DFT results

Within MACE-MPA-0 (machine-learned potential), In4PAs2Sb (P-4m2) is found to have a lowest ω_opt(Γ) (< 0 if imaginary) of 44.23 1/cm. CuPt4Ni4 (I4/mmm) (biaxial ε∥ = -3%, (110) plane) was studied in DFT (PBEsol), where its density of electronic states g(E) within roughly 0.2 eV on either side of the Fermi level equals 1.602 states/eV per atom, its spin polarisation in the vicinity of the Fermi level equals -50.22 %, its largest local spin magnetic moment μ_spin equals 0.614 μB, its E(ε) − E(0) equals 20.09 meV atom⁻¹ and its half-trace of the in-plane stress tensor (compression negative) equals -8.967 GPa. hexagonal ditungsten trinitride (ε_[0001] = +1.2%, uniaxial) was studied in HISS+SOC, where its density of electronic states g(E) within roughly 0.2 eV on either side of the Fermi level equals 0.271 states/eV per atom. Within PET-MAD-S 1.6 (machine-learned potential), Ta3TiC2Ge2 (P3m1) is found to have an enthalpy of formation of -0.68 eV/atom. In2PAs (P-4m2) was studied in DFT-LDA, where its speed of sound (shear waves, polycrystal) equals 2.398 km s⁻¹ and its Debye temperature from elastic wave velocities equals 269.6 K. Within r2SCAN meta-GGA, Ca2Rh3Pt (R-3m) is found to have an atomic volume of 17.9 Å^3/atom. Within AM05, Al5CuRu4 (P4/mmm) (ε_[100] = +3%, uniaxial) is found to have a density of electronic states g(E) within roughly 0.2 eV on either side of the Fermi level of 0.598 states/eV per atom. KNbO3 (Pm-3m) (+3% uniaxial strain along [001]) was studied in DFT (PBEsol) (remark: doubtful: two programs disagree under PBEsol), where its k at 193 nm equals 0.519. CaAs4 (P21/c) was studied in DFT-LDA, where its CBM effective mass equals 0.47 mₑ. Within MACE-MPA-0 (machine-learned potential), Sb2GaPAs2 (Imm2) (cell parameters taken from In2GaPAs2) is found to have a lowest ω_opt(Γ) (< 0 if imaginary) of 15.97 1/cm. Within PBEsol+DMFT, PtNi (Amm2) (ε_[001] = +1%, uniaxial) is found to have a largest screened d-shell local moment in the paramagnetic phase of 0.454 μB, a maximum instantaneous local moment of a d shell of 1.066 μB and a quasiparticle mass enhancement factor m*/mb of 1.794. Within optB88-vdW, Pd4Lu (I4/m) is found to have a density of electronic states g(E) within roughly 0.2 eV on either side of the Fermi level of 0.428 states/eV per atom.